First-principles data

crystal & theory & remark & dissociation energy at 0 K [eV] \\
\hline
reaction CuCl(N2)⁺(g) → Cu(N2)(g) + Cl⁺(g) & ωB97M-V//ωB97X-D3(BJ) & not checked against measurements; a ligand is only loosely held, with no true bond & 7.90 \\
PH3 neutral loss (AlCl(PH3)⁻ → AlCl⁻, gas phase) & ωB97M-V//ωB97X-D3(BJ) & not checked against measurements & 0.11 \\
gas-phase reaction TiCl(NH2)⁻ → Ti(NH2)⁻ + Cl & ωB97M-V//ωB97X-D3(BJ) & not checked against measurements & 5.24 \\
gas-phase reaction SiBrI⁻ → SiI⁻ + Br & ωB97M-V//ωB97X-D3(BJ) & not checked against measurements & 3.74 \\
gas-phase dissociation PH2(SiMe3)⁺ → PH2⁺ + SiMe3 & ωB97M-V//ωB97X-D3(BJ) & not checked against measurements & 4.68 \\
the gas-phase dissociation HfCp2H2⁻ → HfCpH2⁻ + Cp & ωB97M-V//ωB97X-D3(BJ) & not checked against measurements; a ground state's spin is unsure & 4.74 \\
reaction TiCl3(NSi2H6)⁺(g) → TiCl2(NSi2H6)(g) + Cl⁺(g) & ωB97M-V//ωB97X-D3(BJ) & not checked against measurements; the ion is at best metastable & 7.27 \\
NO neutral loss (Co(CO)2(NO)(PH3)⁻ → Co(CO)2(PH3)⁻, gas phase) & ωB97M-V//ωB97X-D3(BJ) & not checked against measurements; the double hybrid and the other functionals disagree; spin-contaminated & 1.68 \\